Calculated properties

Formula	Symmetry	System	Method	Electronic density of states near the Fermi level (within about 0.2 eV) [states/eV per atom]
tetragonal Hf1 In1 Ti1	P4/nmm	on the lattice of HfZrIn	r2SCAN+SOC	0.967